Computed values

According to LAK on r²SCAN geometries, an O atom (bonded to 2 In and 2 Zn; 3.34 Å from the defect) at an O vacancy holding two H (charge 0; as two H on metals; the missing O was bonded to 2 Ga and 1 Zn; nearest metals Zn at 1.8 Å, Ga at 2.0 Å, Ga at 2.2 Å, In at 3.6 Å and Zn at 3.7 Å) in a-InGaZnO4 model prepared by cooling at 270 K/ps (remark: such values missed their lab check; a learned potential made the glass; includes a lasting rearrangement of the glass) has a C_Q(¹⁷O) of -3.06 MHz.
At the r²SCAN with semicore states level, an O atom (bonded to 2 In, 1 Ga and 1 Zn at 1.87 to 2.38 Å) in In-Ga-Zn oxide (amorphous, 4:2:3 metal atomic ratio) (quenched sample no. 2, free of defects) (remark: such values missed their lab check; a learned potential made the glass) shows a C_Q(¹⁷O) of -2.46 MHz.
At the HSE06 on r²SCAN geometries level, an O atom (bonded to 4 In at 2.09 to 2.25 Å) in amorphous indium zinc oxide with an atomic In:Zn ratio of 1:1 (quenched sample no. 4, free of defects) (remark: such values missed their lab check; a learned potential made the glass; the sign means little, as η is near 1) shows a C_Q(¹⁷O) of 2.02 MHz.
According to LAK on r²SCAN geometries, an O atom (bonded to 1 In and 3 Ga; to 1 In and 2 Ga without the defect; 2.91 Å from the defect) at interstitial H (charge -1; as a hydroxyl; nearest metals Ga at 2.5 Å, Ga at 2.5 Å, Ga at 2.5 Å, In at 2.5 Å and Ga at 3.1 Å) in amorphous indium gallium oxide with an atomic In:Ga ratio of 1:1 (remark: such values missed their lab check; a learned potential made the glass; metals trap two of the electrons, and in HSE06 such forms are almost never as stable as charge +1; includes a lasting rearrangement of the glass) has a C_Q(¹⁷O) of -1.90 MHz.
At the HSE06 on r²SCAN geometries level, an O atom (bonded to 2 In and 1 Ga; 3.72 Å from the defect) at interstitial H (charge +1; as a hydroxyl; nearest metals Ga at 2.4 Å, Zn at 2.5 Å, Zn at 2.6 Å, Zn at 2.8 Å and Ga at 2.9 Å) in In-Ga-Zn oxide (amorphous, 1:1:2 metal atomic ratio) (remark: such values missed their lab check; a learned potential made the glass; the sign means little, as η is near 1) shows a C_Q(¹⁷O) of 4.27 MHz.
According to r2SCAN meta-GGA, an O atom (bonded to 2 In, 1 Ga and 1 Zn; 3.73 Å from the defect) at an O vacancy (charge 0; the missing O was bonded to 4 In; nearest metals In at 1.7 Å, In at 1.9 Å, In at 2.4 Å, In at 2.7 Å and In at 3.5 Å) in In-Ga-Zn oxide (amorphous, 4:1:1 metal atomic ratio) (remark: such values missed their lab check; a learned potential made the glass) has a C_Q(¹⁷O) of -1.36 MHz and a ηQ of 0.16.
At the LAK on r²SCAN geometries level, an O atom (bonded to 3 Ga; 3.58 Å from the defect) at interstitial H (charge -1; as a hydroxyl; nearest metals Zn at 2.5 Å, Ga at 2.5 Å, Ga at 2.6 Å, Ga at 2.8 Å and Ga at 3.2 Å) in In-Ga-Zn oxide (amorphous, 2:3:1 metal atomic ratio) (remark: such values missed their lab check; a learned potential made the glass; metals trap two of the electrons, and in HSE06 such forms are almost never as stable as charge +1) shows a C_Q(¹⁷O) of 5.02 MHz.
At the HSE06 on r²SCAN geometries level, an O atom (bonded to 1 In and 3 Zn at 2.00 to 2.09 Å) in In-Ga-Zn oxide (amorphous, 2:1:2 metal atomic ratio) (quenched sample no. 3, free of defects) (remark: such values missed their lab check; a learned potential made the glass) shows a C_Q(¹⁷O) of 1.58 MHz.